Computed values

DFT (r2SCAN) gives Ba2Ga3Si2 [C2/m] a reflectivity at 450 nm of 54 %, a reflectivity at 550 nm of 50 %, a reflectivity at 633 nm of 48 % and a reflectivity at 650 nm of 47 %.
r²SCAN+rVV10 gives CsYMnS3 [Cmcm] an occupied S 3p band centre relative to the VBM of -2.26 eV.